r²SCAN run on MnTh3Sb3N3 (space group P4/nmm) finished: formation enthalpy = -1.39 eV atom⁻¹
r²SCAN run on SrNi2 (space group P63/mmc) finished: formation enthalpy = 0.12 eV atom⁻¹